Within hybrid DFT (HSE06), Au on C's site in 4H-SiC (P63mc) (4H polytype, hexagonal (h) C site, charge +1) (remark: from a small supercell, whose images affect the defect strongly) is found to have a distance between Au and its nearest Si neighbour of 2.23 Å, an Au–Si stretching force constant for the nearest Si atom of 17.1 eV/Å², an Au–Si distance (2nd to 4th nearest Si atoms) of 2.26 Å and a radial force constant kr between Au and each of the 2nd to 4th closest neighbouring Si atoms of 12.9 eV/Å².